Computed values

[DFT (PBEsol)] Sc₂Cd₂O₅ [#160]: K0 = 140 GPa
[DFT (PBEsol)] Al₂Ga₂In₃Sb₇ [#119]: elastic stiffness c44 = 31.88 GPa, Poisson's ratio (Hill) = 0.277, estimated Vickers hardness (empirical correlation) = 3.775 GPa, longitudinal wave velocity of the polycrystalline aggregate = 3.918 km s⁻¹, aggregate shear-wave velocity VS = 2.176 km s⁻¹, Debye temperature from elastic constants = 229.1 K